Calculated properties

near-interface oxygen vacancy in a-Al₂O₃/a-SiO₂, mixed Al/Si coordination (1 Al, 1 Si), 0.5 Å inside a-SiO₂ from interface 1; HISS (remark: one site in one model; a metastable level in HSE06; a lower state of another sort isn't counted; the same calculation in HSE06 missed its lab check); (+2/+1) charge transition level above the VBM of amorphous Al₂O₃: 3.39 eV